When a free-standing 0.7 nm thick (001) film of Ni2Si (Pnma) (12 atomic layers, both faces Ni-terminated and cut 0.64 Å above the next Si layer, 300 K, current along [100]) is calculated with DFT-r2SCAN (remark: not checked against measurements), the ballistic Landauer conductance per width is 6.06 G₀/nm, the ballistic electrical conductance divided by cross-section area is 0.669 ×10¹⁵ S/m², the ballistic conductance per area normalized to the bulk value is 0.984 and the conductivity normalised by its bulk value at the same constant τ is 0.931.
When an N dangling bond (backed by two Ga and one Al) near the interface of Si3N4 on the polar faces of Al0.25Ga0.75N (1.0 Å into the Al0.25Ga0.75N from interface 2, the N face, (000-1), of Al0.25Ga0.75N against Si3N4, Fermi level at the VBM of Al0.25Ga0.75N, against H2 molecules) is calculated with DFT-r2SCAN (remark: one site in one model; a nearby site is lower; a lower state of another sort isn't counted; not checked against measurements), the defect formation energy from the H-passivated site, charge state 0 is 1.77 eV.
We ran one-shot HSE06 on r²SCAN+rVV10 orbitals and geometries on a free-standing (111) film of 5 cation layers cut from polar orthorhombic (Pca21) ZrO2 (polar axis c, with 4 HF taken up on each face per 46 Å² cell) (remark: not checked against measurements) and found that its parent-crystal ΔE vs. bulk monoclinic (P21/c) is 62.4 meV per cation.
When hexagonal SiC (4H, P6₃mc) with 1.3×10²¹ As atoms/cm³ occupying 2.78% of the Si positions (neutral dopant in a periodic supercell, quasi-cubic site with 4 C neighbors, undoped r2SCAN lattice parameters, 3m site symmetry, without SOC) is calculated with TASK on r²SCAN geometries (remark: the same calculation in HSE06 missed its lab check; another form is close in energy, and other methods may prefer it), the Fermi energy measured from the top of the valence band is 3.292 eV, the electron Drude effective mass is 0.452 m_0 and the unscreened Drude plasma energy is 2.03 eV.
We ran PBE0-D3(BJ)//ωB97X-D3(BJ) on the gas-phase dissociative ionization e⁻ + Ta(NtBu)Br → Ta(NtBu) + Br⁺ + 2 e⁻ (remark: not checked against measurements; includes a large, rough spin-orbit shift; a ground state's spin is unsure) and found that its thermodynamic energy threshold E_thr at 0 K is 15.74 eV.
We ran ωB97X-D3(BJ) on gaseous Ru(CO)3(NMe3)⁺ (doublet, cation of: tricarbonyl(trimethylamine)ruthenium) and found that its ZPVE is 4.086 eV.
When an isolated neutral N–Hg atom pair (in the lowest electronic state located) is calculated with scalar-relativistic r²SCAN, the highest occupied molecular orbital energy at a separation of 0.2 Å is -3.02 eV, the highest occupied molecular orbital energy at a separation of 0.25 Å is -2.97 eV, the highest occupied molecular orbital energy at a separation of 0.3 Å is -4.77 eV, the highest occupied molecular orbital energy at a separation of 0.35 Å is -6.00 eV, the highest occupied molecular orbital energy at a separation of 0.4 Å is -6.58 eV and the highest occupied molecular orbital energy at a separation of 0.45 Å is -6.23 eV.
When anatase TiO2 with 1 C for Ti in 8 formula units (stress-free, space group P1, the ideal anatase cell's axes a ≤ b, single domain at 0 K and fixed strain) is calculated with DFT (LDA) (remark: the same calculation in r2SCAN+rVV10 missed its lab check; the cell is polar, so this may be a frozen ferroelectric's response), the b-axis relative permittivity between −1 and +1 MV/cm is 37.7, the induced polarisation along the b axis at 1 MV/cm, in the stiffer sense is 3.15 μC/cm2, the stored energy density ∫E dP from 0 to 1 MV/cm along b, on the stiffer side of the P–E curve is 1.55 J/cm³, the b-axis polarisation at 1 MV/cm relative to zero field (softer sense) is 3.34 μC/cm2 and the b-axis energy storage density (ESD) at 1 MV/cm in the softer sense is 1.67 J/cm³.
We ran optB88-vdW//rev-vdW-DF2 on CH3CH2CH3 adsorbed on Mo(110) (remark: the same calculation in rev-vdW-DF2 missed its lab check on binding energies) and found that its harmonic Gibbs free energy of adsorption at 10 Pa and 200 °C is 0.63 eV, its harmonic Gibbs free energy of adsorption at 10 Pa and 300 °C is 0.84 eV and its harmonic Gibbs free energy of adsorption at 10 Pa and 400 °C is 1.06 eV.
When the gas-phase reaction Rh(Me-amd)(CO)2 → Rh(CO)2 + Me-amd (Me-amd: N,N'-dimethylacetamidinato) is calculated with a collision-limit estimate on PBE0-D3(BJ) (remark: not checked against measurements), the log10 of the upper-bound first-order rate constant (s⁻¹) in the high-pressure limit at 200 °C is -19.9, the log10 of the upper-bound first-order rate constant (s⁻¹) in the high-pressure limit at 300 °C is -12.8 and the log10 of the upper-bound first-order rate constant (s⁻¹) in the high-pressure limit at 400 °C is -7.9.
We ran r²SCAN+rVV10 on the reaction Si4H10(g) → Si2H5* + Si2H5* (dissociative adsorption; the two halves go to facing atoms of two dimer rows) at whichever two nearby dimer atoms give the lowest path (bare Si and bare Si) on clean Si(001)-2×1 (2.36 nm² cell) (remark: a state with two lone dangling bonds may have a lower, spin-polarized form) and found that its product r(Si–Si), min of 2 new bonds is 2.34 angstrom and its final-state Si–Si bond length for the longer of the two newly formed bonds is 2.35 angstrom.
When orthorhombic HfNiSi (Pnma) (r2SCAN cell and atomic positions, with c > a > b) is calculated with r²SCAN + Boltzmann transport with a constant mean free path (remark: not checked against measurements), the relative resistivity change in a transverse magnetic field (orbital effect, averaged over three axes, B times mean free path of 100 T nm) is 4.3 %, the relative resistivity change in a transverse magnetic field (orbital effect, averaged over three axes, B times mean free path of 1000 T nm) is 130 %, the orbital contribution to the longitudinal magnetoresistance at Bλ = 100 T nm, averaged over x, y and z is 1.4 % and the orbital contribution to the longitudinal magnetoresistance at Bλ = 1000 T nm, averaged over x, y and z is 17 %.